Computed values

We ran PET-OMat-S (machine-learned potential) on the point defect Sn_{Si}× (site 4 of 15) in SnSi15 [Cm, no. 8] (48-atom cell, Sn-rich) and found that its formation enthalpy is 0.6 eV. We ran WC on the point defect Si_{i}× in TiSi3O8 [P3, no. 143] (36-atom cell, from the pure elements) (remark: doubtful: it includes the strain energy of another functional's geometry) and found that its formation enthalpy is 3.0 eV. When the point defect Va_{Ti}× in TiAl3 (titanium trialuminide) [R-3m, no. 166] (36-atom cell, Ti-rich) is calculated with PET-OMat-S (machine-learned potential), the formation enthalpy is 2.1 eV. We ran DFT-LDA on the point defect H_{i}× in ZrAl3 (zirconium trialuminide) [C2/m, no. 12] (32-atom cell, Al-rich) (remark: doubtful: it includes the strain energy of another functional's geometry) and found that its formation enthalpy is 0.0 eV. When a neutral O vacancy (site 2 of 4) in Ba4Nb3O10 [I4/mmm] (34-atom cell, from the pure elements) is calculated with HSE (remark: doubtful: it includes the strain energy of another functional's geometry), the formation enthalpy is 6.6 eV. We ran SevenNet-l3i5 (machine-learned potential) on the point defect Va_{Pt}× (site 1 of 3) in PtSe [P4_2/m, no. 84] (32-atom cell, Pt-rich) and found that its formation enthalpy is 0.8 eV. When a neutral O vacancy in La2OS2 [Ibam] (30-atom cell, from the pure elements) is calculated with HSE (remark: doubtful: it includes the strain energy of another functional's geometry), the formation enthalpy is 5.5 eV. We ran r2SCAN+D3(BJ) on the point defect Va_{Ca}× (5-fold site) in Ca5P3H [P6_3/mcm, no. 193] (36-atom cell, from the pure elements) and found that its formation enthalpy is 4.2 eV. When a neutral Mn-on-Ti antisite in TiMnO4 [P2/c] (24-atom cell, from the pure elements) is calculated with DFT-LDA (remark: not the ground state; doubtful: it includes the strain energy of another functional's geometry), the formation enthalpy is 4.8 eV. When the point defect Va_{Ba}× (site 1 of 2) in Ba3As2P [P-62m, no. 189] (36-atom cell, from the pure elements) is calculated with r2SCAN+D3(BJ), the formation enthalpy is 4.3 eV. When a neutral Cl vacancy in MgAgCl3 [R-3] (40-atom cell, from the pure elements) is calculated with r2SCAN+D4, the formation enthalpy is 3.8 eV. When a neutral Zr interstitial in Zr2Cu2GeSiP2 [P-4m2] (32-atom cell, from the pure elements) is calculated with PET-OMAD-S (machine-learned potential), the formation enthalpy is 4.7 eV.